Formula, Symmetry, System, Functional, Remark, Result
ZrB2, #191, "Sb diffusing by the vacancy mechanism, on Zr's site, paired with a vacancy of Zr", PBEsol on r²SCAN geometries, the same calculation in r2SCAN missed its lab check; may not be converged with the cell's size; an upper bound, activation energy for diffusion with a frozen-in vacancy concentration 4.44 eV
alpha-Al2O3, -, "defect pair of a Ge-for-Al substitution and a Cl-for-O substitution (GeAl–ClO), charge -1, spin 1/2, about C1 symmetry, nucleus: Al with 5 O at 1.80 to 1.99 Å and 1 Cl at 2.12 Å, 4.4 Å from the atom with the most spin", PBEsol on HSE06 geometries, -, ²⁷Al quadrupolar coupling constant -4.75 MHz; Voronoi atomic spin population ρ 0.008 electrons
an extra Cl atom in amorphous Ta4N, -, "mean over cells, without zero-point energy", DFT-r2SCAN, "not checked against measurements; a most stable site has a host atom moved to another place, and a lower one may have been missed; for H in metallic glasses such barriers are mostly above the measured ones; a learned potential made the glass", activation energy of the diffusion coefficient 2.99 eV
WC, #187, Ti_i diffusion, RPBE on r²SCAN geometries, not checked against measurements, "in-plane migration barrier, (001) plane 1.71 eV; upper bound on the migration barrier for three-dimensional diffusion 2.60 eV; solution energy at the highest saddle point, relative to bulk Ti 11.06 eV"